Calculated properties

With scalar-relativistic PBE0, we obtain for an isolated B⁰–As⁰ atom pair (lowest state found, referenced to the free atoms) (remark: not checked against measurements) an interaction energy (0.35 Å apart) of 971.7 eV, an interaction energy (0.4 Å apart) of 699.2 eV, an interaction energy (0.45 Å apart) of 502.2 eV, an interaction energy (0.5 Å apart) of 364.4 eV, an interaction energy (0.6 Å apart) of 201.5 eV and an interaction energy (0.7 Å apart) of 119.0 eV. With r2SCAN, we obtain for Ta_Al-V_Al pair in tantalum trialuminide (I4/mmm, #139) (TiAl3 prototype, Pearson symbol tI8) (remark: not checked against measurements) a migration volume (along c) of 1.6 Å³, a Vineyard attempt frequency (along c) of 12 THz and a magnitude of the saddle's imaginary frequency (along c) of 2.4 THz. Calculations on a single Hf adatom on monolayer MoS2 with HSE06+D3(BJ)//r2SCAN+rVV10 (remark: the same calculation in r2SCAN+rVV10 missed its lab check on metal adatoms; the adatom is metastable, as it's lower once it enters or rearranges the surface) yield an adsorption energy from the free atom (negative if bound) of -2.972 eV. Calculations on the band of the symmetric B-Cl stretch of Cl bonded to B (mixed with the motion of the slab's own bonds; Si-B stretch of B bonded to two Cl and Si; one mode per cell) at the reacting site after the step Si-H* + BCl3 → Si-BCl2* + HCl on Si(100)-(2×1):H with one H bonded to each Si of every dimer (in-plane cell area of 1.2 nm²) with PBEsol (remark: not checked against measurements; the product may have lower forms; less sure, as it couples to atoms that were held; rough, from few k-points) yield an infrared intensity (per cell, summed over both in-plane directions) of 3.1 km/mol. Calculations on P21/c-HfO2 (pinned to the (001) surface mesh of the polar phase at +1% biaxial strain, own lowest-energy film orientation) with r2SCAN (remark: not checked against measurements) yield an energy relative to the polar Pca21 film of -55.6 meV per formula unit. With harmonic transition-state theory on optB88-vdW//rev-vdW-DF2, we obtain for the reaction Ir(Me-amd)(CO)2* → Ir(Me-amd)(CO)* + CO* on Ir(111) (Me-amd: N,N'-dimethylacetamidinate) (remark: the same calculation in rev-vdW-DF2 missed its lab check on barriers) a log10 of the forward rate constant in s⁻¹ (200 °C) of 8.1, a log10 of the forward rate constant in s⁻¹ (300 °C) of 8.3, a log10 of the forward rate constant in s⁻¹ (400 °C) of 8.4, a log10 of the backward rate constant in s⁻¹ (300 °C, per site at unit coverages) of 7.2 and a log10 of the reaction probability per collision from the gas (300 °C) of 0.0. Calculations on tetragonal (P42/nmc) ZrO2:Zn with Zn at a cation-site fraction of 3.12% and compensating V_O at an O-site fraction of 1.56% (σ = 0, single SQS configuration, Zr31ZnO63) with r2SCAN+rVV10 (remark: not checked against measurements) yield a shortest edge of the pseudocubic cell of 5.083 Å, a middle edge of the pseudocubic cell of 5.083 Å and a longest edge of the pseudocubic cell of 5.192 Å. With ωB97M-V//ωB97X-D3(BJ), we obtain for the gas-phase dissociation CHFI2 → CHI2 + F (remark: not checked against measurements) a bond dissociation energy at 0 K of 4.47 eV. With rev-vdW-DF2, we obtain for OH overlayer on CoAl(110) with both Al and Co exposed (in-plane cell area 0.91 nm²) (remark: the surface itself rearranges; the program warned about an electronic state) a work function (13.2 per nm²) of 2.65 eV and a mean Bader charge per adsorbate (13.2 per nm²) of -0.85 e. With LAK + Boltzmann transport, we obtain for bcc Mo(100) roughened by a compact island of about half a monolayer of its own atoms (159 Å² surface cell) (remark: the same calculation in r2SCAN missed its lab check; the bare face reconstructs in this cell) a diffuseness 1 - p of electron scattering (share of drift momentum lost, 0 if specular) of 0.814 and an added resistivity times thickness per surface of a thick film of 10.95 μΩ cm nm. Calculations on interstitial O at the asymmetric 52.2° grain boundary (3 -4 0)/(2 -11 10) (Σ75) in fcc Cu (site ranked 87 of 96 from the most stable by a learned potential, 1.04 solute atoms per nm²) with r2SCAN (remark: not checked against measurements) yield a segregation energy from its most stable site in bulk Cu (negative if bound) of -0.23 eV. With B2GP-PLYP-D3(BJ)//ωB97X-D3(BJ), we obtain for electron-impact ion-pair formation from gas-phase C2F5CN giving CF3CFCN⁺ and F⁻ (parent molecule: pentafluoropropionitrile) (remark: not checked against measurements) a thermochemical threshold energy at 0 K of 11.32 eV. With LDA, we obtain for La/Al co-doped SrTiO3 perovskite (1 La replacing Sr and 1 Al replacing Ti per 4 f.u.) (most stable configuration considered, (001) epilayer with 0% biaxial strain, P1 symmetry, pseudocubic axes ordered so that a ≤ b, one domain, fixed cell, 0 K) (remark: the same calculation in r2SCAN+rVV10 missed its lab check; for one orientation of the dopants; the cell is polar, so this may be a frozen ferroelectric's response; omits the quantum motion that keeps real SrTiO3 non-polar) a lowest principal static permittivity of 53.5, a middle principal static permittivity of 87.9 and a highest principal static permittivity of 149. With ωB97M-V//ωB97X-D3(BJ), we obtain for the gas-phase reaction HfCpCl3 + cyclo[CH2SiH2CH2SiH2] → Hf(CH2SiH2CH2SiH2(cyclo[CHCHCHCHCH]))Cl3 (second reactant: a molecular model of a carbosilane ring of two Si; surface modeled: a low-k organosilicate) (remark: not checked against measurements; the new group bends back onto the metal, which a surface may not allow) a reaction enthalpy at 298 K of 72.9 kJ/mol, a Gibbs energy of reaction at 100 °C and 1 bar of 138.8 kJ/mol, a Gibbs energy of reaction at 200 °C and 1 bar of 157.7 kJ/mol, a Gibbs energy of reaction at 300 °C and 1 bar of 176.6 kJ/mol and a Gibbs energy of reaction at 400 °C and 1 bar of 195.5 kJ/mol. With r2SCAN + T-matrix and Boltzmann transport, we obtain for Cl on P's site in zinc-blende GaP (F-43m) (charge +2, no free-carrier scattering, 1e20 defects/cm³) (remark: this method missed its lab check on dopants that give free carriers) a mean phonon-defect scattering rate from the mass change alone (0.5 THz) of 3.7e-05 ns⁻¹, a mean phonon-defect scattering rate from the mass change alone (1 THz) of 0.00065 ns⁻¹, a mean phonon-defect scattering rate from the mass change alone (1.5 THz) of 0.0038 ns⁻¹, a mean phonon-defect scattering rate from the mass change alone (2 THz) of 0.016 ns⁻¹ and a mean phonon-defect scattering rate from the mass change alone (3 THz) of 0.16 ns⁻¹. Calculations on Sb_B in cubic boron phosphide (defect charge +2, carrier-phonon scattering not included) with HSE06 (partly with r2SCAN force constants) + T-matrix and Boltzmann transport (remark: the same calculation in r2SCAN missed its lab check on dopants that give free carriers; from a small supercell, whose images affect the defect strongly) yield a lattice thermal conductivity at 300 K (1e17 defects/cm³) of 527 W/(m K), a lattice thermal conductivity at 300 K (1e18 defects/cm³) of 482 W/(m K), a lattice thermal conductivity at 300 K (1e19 defects/cm³) of 348 W/(m K), a lattice thermal conductivity at 300 K (1e20 defects/cm³) of 148 W/(m K) and a lattice thermal conductivity at 300 K (1e21 defects/cm³) of 42.3 W/(m K). Calculations on InGaZnO4:Sn (R3m) at a doping concentration of 4.9×10²⁰ cm⁻³ (4% of Ga replaced) (Ga and Zn on separate crystal planes, periodically arranged neutral dopants, cell fixed to the undoped r2SCAN one, spin-orbit interaction omitted) with LAK on r2SCAN geometries (remark: not checked against measurements) yield a band velocity relative to the undoped band's (corrected for the array's band folding, at the Fermi surface) of 1, a spectral weight kept by the unfolded band (at the Fermi surface) of 95 %, a share of the band on Sn (at the Fermi surface) of 3.4 % and a share of the band on the replaced atom before doping (at the Fermi surface) of 0.7 %. Calculations on Rh2CaSi2 (I4/mmm, #139) (r2SCAN-optimized geometry) with PBEsol + Boltzmann transport with a constant relaxation time (remark: the same calculation in r2SCAN missed its lab check on Hall coefficients for a constant mean free path; the mean Hall coefficient's sign depends on the scattering that is assumed) yield an ordinary weak-field Hall coefficient at 295 K (negative if electron-like) (field along a) of 3.40 ×10⁻¹⁰ m³/C, an ordinary weak-field Hall coefficient at 295 K (negative if electron-like) (field along c) of -0.623 ×10⁻¹⁰ m³/C and an ordinary weak-field Hall coefficient at 295 K (negative if electron-like) (averaged over directions) of 2.06 ×10⁻¹⁰ m³/C. Calculations on an N atom (in C6H18N3Zr; bonded to 2 C and Zr) of reacted ZrCp(NMe2)3 (split into C6H18N3Zr (on Al and O) and C5H5 (on Al)) on bare α-Al2O3 (0001) substrate (0.73 nm⁻² coverage) with r2SCAN+rVV10 (remark: other products may be lower) yield a bond length N-C of 1.45 Å, a bond length N-Zr of 2.01 Å and a height above the adsorbate-free surface's top heavy atom of 2.7 Å. Calculations on As_N in boron nitride (F-43m, #216) (neutral, defect concentration 1 × 10²⁰ cm⁻³) with r2SCAN + T-matrix and Boltzmann transport (remark: this method missed its lab check) yield a mean phonon-defect scattering rate from the force-constant change alone (3 THz) of 0.022 ns⁻¹, a mean phonon-defect scattering rate from the force-constant change alone (4 THz) of 0.071 ns⁻¹, a mean phonon-defect scattering rate from the force-constant change alone (6 THz) of 0.42 ns⁻¹, a mean phonon-defect scattering rate from the force-constant change alone (8 THz) of 1.6 ns⁻¹, a mean phonon-defect scattering rate from the force-constant change alone (12 THz) of 11 ns⁻¹ and a mean phonon-defect scattering rate from the force-constant change alone (16 THz) of 62 ns⁻¹. With transition-state theory on r2SCAN-D4//PBE0-D3(BJ), we obtain for the gas-phase reaction SnH3(OEt) → SnH2 + EtOH (remark: not checked against measurements) a log10 of the high-pressure rate constant in s⁻¹ (200 °C) of -6.0, a log10 of the high-pressure rate constant in s⁻¹ (300 °C) of -2.6 and a log10 of the high-pressure rate constant in s⁻¹ (400 °C) of -0.2. Calculations on an O atom (bonded to 2 Ga at 1.77 to 1.80 Å) in low-density amorphous InGaZnO4 (5.24 g/cm³) (quenched, defect-free, sample ID 5) with HSE06 on r2SCAN geometries (remark: such values missed their lab check; a learned potential made the glass) yield a quadrupole coupling C_Q of ¹⁷O of 5.21 MHz. Calculations on the 180° domain wall on (10-10) in wurtzite AlN (the zigzag inversion boundary IDB*, at +5% biaxial strain across the polar axis) with HSE06 on r2SCAN+rVV10 geometries (remark: not checked against measurements) yield a wall energy of 190.4 mJ/m² and a barrier for the whole wall to move one step of 293.3 mJ/m². Calculations on polar orthorhombic HfO2 (Pca2₁) with N on 3.12% of anion sites, charge-compensated by vacancies on 1.56% of O sites ((001)-oriented layer strained +2% along both in-plane axes, Hf32O61N2 cell) with HSE06 on r2SCAN+rVV10 geometries (remark: not checked against measurements) yield a calculated band gap (counting any defect levels) of 4.59 eV.